Simulation summary

C₁₀H₆B₂F₄N₄ [C2/m, monoclinic] by HISS => CBM effective mass 3.11 m0
Zn₂Mg₂Se₃Te [C2, monoclinic] by PET-OMAD-S (machine-learned potential) => formation energy -0.8 eV per atom
AuAgCu2In [R3m] by MACE-MPA-0 (machine-learned potential) => G_VRH 13.91 GPa, Young's modulus (Voigt–Reuss–Hill average) 39.50 GPa, elastic constant C11 93.66 GPa, elastic constant C12 77.61 GPa, elastic constant C13 68.80 GPa, elastic constant C33 126.6 GPa
HfU₂ [P6/mmm, hexagonal] by DFT (r2SCAN) => cell volume per atom 20 Å³ per atom